Simulation summary

rutile tin dioxide [#136], defect pair of Ga incorporated on the Sn sublattice and Sb incorporated on the Sn sublattice / HSE06 / E(2+/+) - E$_{VBM}$ 0.02 eV / E$_{CBM}$ - E(2+/+) 2.82 eV / E(+/0) - E$_{VBM}$ 0.37 eV / E$_{CBM}$ - E(+/0) 2.47 eV
B-Ta2O5 [C2/c], interstitial O / DD-RSH-CAM / E(2+/0) - E$_{VBM}$ 2.15 eV / E$_{CBM}$ - E(2+/0) 3.55 eV / E(0/2-) - E$_{VBM}$ 3.42 eV / E$_{CBM}$ - E(0/2-) 2.29 eV
fergusonite yttrium niobate [#15], Mg incorporated on the Y sublattice / DD-RSH-CAM / E(3+/2+) - E$_{VBM}$ 1.00 eV / E$_{CBM}$ - E(3+/2+) 5.39 eV
beta-gallium selenide [#194], interstitial H atom / r2SCAN+rVV10 with HSE06 band edges / E(+/-) - E$_{VBM}$ 0.78 eV / E$_{CBM}$ - E(+/-) 1.10 eV
mullite-type Bi$_{2}$Al$_{4}$O$_{9}$, Al vacancy, 4e Wyckoff site, (x, y, z) = (0, 0, 0.26) / r2SCAN with HSE06 band edges (remark: further charges may be stable) / E(2-/3-) - E$_{VBM}$ 2.20 eV / E$_{CBM}$ - E(2-/3-) 1.90 eV
wurtzite zinc oxide [#186], defect pair of Mg incorporated on the Zn sublattice and Sn incorporated on the Zn sublattice / r2SCAN (remark: at or just beyond a band edge in HSE06) / E(+/0) - E$_{VBM}$ 1.55 eV
Mg4Te3S [Pmn21], V on Mg's site, site 2a at 0 0.83 0.45 / HSE06 / E(+/0) - E$_{VBM}$ 1.17 eV / E$_{CBM}$ - E(+/0) 2.17 eV / E(0/-) - E$_{VBM}$ 3.20 eV / E$_{CBM}$ - E(0/-) 0.14 eV
cubic sodium sulfide, N incorporated on the S sublattice / r2SCAN with HSE06 band edges / E(2+/+) - E$_{VBM}$ 0.65 eV / E$_{CBM}$ - E(2+/+) 2.88 eV / E(+/0) - E$_{VBM}$ 1.09 eV / E$_{CBM}$ - E(+/0) 2.44 eV / E(0/-) - E$_{VBM}$ 2.69 eV / E$_{CBM}$ - E(0/-) 0.84 eV
wurtzite gallium nitride [#186], defect pair of Be incorporated on the Ga sublattice and Ca incorporated on the Ga sublattice / HSE06 / E(0/-) - E$_{VBM}$ 0.82 eV / E$_{CBM}$ - E(0/-) 2.38 eV / E(-/2-) - E$_{VBM}$ 1.41 eV / E$_{CBM}$ - E(-/2-) 1.79 eV
triclinic Li$_{2}$W$_{2}$O$_{7}$ (lithium ditungstate) [#2], interstitial H atom / HSE06 / E(+/0) - E$_{VBM}$ 3.57 eV / E$_{CBM}$ - E(+/0) 1.54 eV / E(0/-) - E$_{VBM}$ 4.79 eV / E$_{CBM}$ - E(0/-) 0.32 eV
monoclinic Al$_{4}$SnSe$_{7}$ [#7], native Se interstitial / r2SCAN+rVV10 with HSE06 band edges / E(2+/0) - E$_{VBM}$ 0.66 eV / E$_{CBM}$ - E(2+/0) 2.55 eV / E(-/2-) - E$_{VBM}$ 2.20 eV / E$_{CBM}$ - E(-/2-) 1.01 eV
orthorhombic Th$_{2}$O(PO$_{4}$)$_{2}$ (dithorium oxide phosphate) [#64], F incorporated on the O sublattice, 4a site at (0, 0, 0) / r2SCAN with HSE06 band edges (remark: further charges may be stable) / E(+/0) - E$_{VBM}$ 5.68 eV / E$_{CBM}$ - E(+/0) 1.27 eV
tetragonal Ta$_{2}$RuPtSn$_{2}$ [#122], Ta vacancy / r2SCAN with HSE06 band edges / E(+/0) - E$_{VBM}$ 0.22 eV / E$_{CBM}$ - E(+/0) 1.22 eV / E(0/-) - E$_{VBM}$ 0.32 eV / E$_{CBM}$ - E(0/-) 1.12 eV / E(-/2-) - E$_{VBM}$ 0.74 eV / E$_{CBM}$ - E(-/2-) 0.70 eV
rock-salt magnesium oxide, defect pair of Ga incorporated on the Mg sublattice and an interstitial H atom / HSE06 / E(2+/0) - E$_{VBM}$ 4.12 eV / E$_{CBM}$ - E(2+/0) 2.43 eV / E(0/2-) - E$_{VBM}$ 6.23 eV / E$_{CBM}$ - E(0/2-) 0.31 eV
BaMgTe2 [Pnma], La on Ba's site / DD-RSH-CAM / E(+/0) - E$_{VBM}$ 2.22 eV / E$_{CBM}$ - E(+/0) 0.06 eV
Au3ScO6 [P-1], Cl on O's site, site 2i at 0.24 0.69 0.15 / r2SCAN with HSE06 band edges / E(+/0) - E$_{VBM}$ 1.72 eV / E$_{CBM}$ - E(+/0) 0.82 eV / E(0/-) - E$_{VBM}$ 2.25 eV / E$_{CBM}$ - E(0/-) 0.29 eV